According to r2SCAN meta-GGA, K$_{3}$SbSe$_{4}$ in R3c, No. 161 has a calculated minimum direct band gap of 1.83 eV.

At the HSE06 hybrid DFT level, Ge2As2Te5 in P-3m1 shows a calculated minimum direct band gap of 0.60 eV and a calculated E$_{g}$^SOC of 0.39 eV.

According to DD-r2SCANH with spin-orbit coupling, MgHgTe2 in R3m has a calculated energy gap of 0.85 eV.

According to r2SCAN meta-GGA, La12Y11GaO24(O2)12 in Cm has a rigidity modulus of 56 GPa and a Young's modulus of 147 GPa.

According to r2SCAN meta-GGA, La9Al3N2 in P4/mmm has a V/N of 27.9 A^3/atom.

At the r2SCAN+U level, CrHfF$_{6}$ in I4/mmm, No. 139 shows a ΔE$_{f}$ of -3.54 eV/atom.

At the r2SCAN meta-GGA level, NiRhSn$_{4}$ in I422, No. 97 shows a surface energy of the most stable facet and termination of 0.52 J/m2 and a work function of the most stable termination of the lowest-energy surface of 4.40 eV.

At the r2SCAN+U level, Li$_{2}$CoTi$_{4}$O$_{4}$(AsO$_{4}$)$_{4}$ in P1, No. 1 shows a rigidity modulus of 52 GPa and a Young's modulus of 131 GPa.

According to the RPA on formation and cohesion (on r2SCAN's orbitals), Ni2N in P4/mmm has a compound formation energy from RPA total energies of 0.20 eV/atom and a RPA atomization energy per atom of 4.23 eV/atom.

At the BEEF-vdW, on RPBE's structures level, a (001)-oriented VNiAl surface in P4mm, No. 99 (slab: large) shows an E$_{ads}$ of OH (BEEF-vdW) of -1.21 eV.

According to r2SCAN+rVV10, KCu$_{3}$S$_{2}$ in C2/m, No. 12 has a ΔE$_{f}$ of -0.57 eV/atom.

At the r2SCAN meta-GGA level, BaMg$_{2}$O$_{3}$ in P$\bar{3}$m1, No. 164 shows a net magnetic moment μ of 0.00 μ_B/atom.